First-principles data

the isolated neutral Ar–Lu diatomic system (most stable electronic state found, E = 0 for the dissociated atoms) was studied in scalar-relativistic MP2 (remark: not checked against measurements; less sure, as one determinant describes the pair poorly), where its interaction energy at a separation of 3 Å equals 0.322 eV, its interaction energy at a separation of 3.25 Å equals 0.155 eV and its interaction energy at a separation of 3.5 Å equals 0.074 eV.